First-principles data

Formula  Symmetry  Case  Method  Remark  Defect formation energy [eV]
Zn7SSe6  Imm2  neutral S-on-Se antisite (site 2 of 3), 28-atom cell, from the pure elements  DFT-LDA  doubtful: it includes the strain energy of another functional's geometry  -0.34
PtPdGe4  R-3m  V_{Ge}⁰ center (next to 1 Pd and 3 Pt), 24 atoms per supercell, pure elements as reference  DFT (PBEsol)  -  0.77
Co3NiSi8  C2/m  V_{Si}⁰ center (site 4 of 4), 36 atoms per supercell, pure elements as reference  DFT (PBEsol)  -  2.31
MnPt8  I4/mmm  V_{Pt}⁰ center (next to 1 Mn and 11 Pt), 27-atom host supercell, Pt-rich regime  MACE-MPA-0 (machine-learned potential)  -  1.32
Pt2CuAl  I4/mmm  V_{Pt}⁰ center, 32 atoms per supercell, pure elements as reference  MACE-MPA-0 (machine-learned potential)  -  1.69
Sb2Se  P-3m1  Sb_{Se}⁰ center (6-fold site), 36-atom host supercell, Sb-rich regime  rVV10  -  0.48
Sc2PdAg  P4/mmm  neutral Ag vacancy, 32-atom cell, from the pure elements  HSE06 hybrid DFT  doubtful: it includes the strain energy of another functional's geometry  1.36
ordered CaIrGe0.5Si0.5  P4mm  V_{Si}⁰ center, 24 atoms per supercell, pure elements as reference  DFT (PBEsol)  -  3.42